Calculated properties

A Ge-for-S substitution in CdI2-type hafnium disulfide (5.56% Ge doping) was studied in r2SCAN+D3(BJ), where its lattice parameter a equals 3.626 Å and its average bond length at the dopant site (3 nearest neighbors) equals 2.807 Å. Within HSE06+D3(BJ), HfSe₅ (space group Cmcm) (remark: doubtful: it includes the strain energy of another functional's geometry) is found to have a formation energy per atom of -0.7 eV per atom. a (100)-oriented Ti₆CoCu surface (space group I4/mmm) (6.3 Å thin film) was studied in HSE06, where its work function equals 3.8 eV. A Cr-for-Ir substitution in D019 MoIr₃ (1-in-18 replacement) was studied in SCAN+rVV10, where its average DOS within approximately ±0.4 eV of the Fermi level equals 0.515 states/eV per atom. Within r2SCAN+D3(BJ), a Cl-for-S substitution (site 4 of 4) in W₃MoS₄Se₂Te₂ (space group P3m1) (1-in-16 replacement) is found to have a substitution energy E_sub of 1.5 eV. Within HSE06, S substituting for As (site 3 of 4) in Al4As3Sb (space group Cm) (1 in 12) is found to have a substitution energy E_sub of 0.6 eV. A S-for-P substitution (site 4 of 4) in In₃Al₃P₄As₂ (space group P3m1) (1-in-12 replacement) was studied in HSE06 (remark: doubtful: it includes the strain energy of another functional's geometry), where its substitution energy E_sub equals 0.6 eV. a (110)-oriented Ca₄YIn₅ surface (space group P4/mmm) (10.7 Å thin film) was studied in SOGGA (remark: doubtful: it includes the strain energy of another functional's geometry), where its specific surface energy equals 0.8 J/m2.